Calculated properties

At the TASK level, the (110) surface of TaNbSn [I4mm] (12.4 Å film) shows a work function of 3.92 eV.
According to r²SCAN, a slab cut parallel to the (100) plane of TiWCu (around 8 Å in thickness, indices relative to the ordered structure's axes, outermost Cu exchanged for Ag) (remark: doubtful: the cells may be in different spin or electronic states, so their differences needn't come from the stated change) has a work function of 3.93 eV.
At the WC level, AgAl3In2Se8 [P-4] shows an energy of mixing from AgIn5Se8 and AgAl5Se8 in the P-42m structure of -0.861 meV/atom.
At the r2SCAN+D3(BJ) level, trigonal In2GaPAs2 [No. 156] shows a calculated widest gap near the Fermi level of 0.204 eV and a calculated gap between filled and empty levels of 0.204 eV.
According to rMS-RPBEl, a neutral Bi vacancy in Pt2BiSb [P-6m2] (32-atom cell, from the pure elements) (remark: doubtful: it includes the strain energy of another functional's geometry) has a defect formation energy of 2.10 eV.
According to PBEsol, tetragonal Ti4MnCo5 [No. 123] has an energy of formation of -0.34 eV/atom.
According to r2SCAN+SOC, Ta substituting for Ca (next to 6 Ge) in CaInGe [P63/mmc] (25% Ta) (remark: doubtful: it relaxed to a cell whose proportions differ from the given one's by over 8%) has a density of states within about 0.4 eV of the Fermi level of 0.466 states/eV per atom.
According to r2SCAN+rVV10, cubic perovskite SrFeO3 [Pm-3m] has a density of states within about 0.4 eV of the Fermi level of 0.167 states/eV per atom, a spin polarisation near the Fermi level of 7.60 % and a largest spin moment on one atom of 3.264 μB. In experiments on it, the ordered moment is 2.7 μB (cubic perovskite, for Fe, spiral order, near-stoichiometric oxygen).
At the HSE06 level, monoclinic CrGaF4 [No. 15] shows a calculated widest gap near the Fermi level of 2.210 eV, a calculated gap between filled and empty levels of 2.210 eV and a largest spin moment on one atom of 2.583 μB.
According to r2SCAN0, monoclinic InAl7As7Sb [No. 8] has a calculated widest gap near the Fermi level of 2.769 eV and a calculated gap between filled and empty levels of 2.769 eV.
At the HSE06 level, the (11-20) surface plane of trigonal CsKZn2As2 [No. 164] (film thickness 4.2 Å) shows an electron affinity of 1.43 eV.
According to HSE06, Li substituting for Ag (next to 8 Ag and 4 Au) in Au2Ag3 [I4/mmm] (1 in 15) has a density of states within about 0.4 eV of the Fermi level of 0.217 states/eV per atom.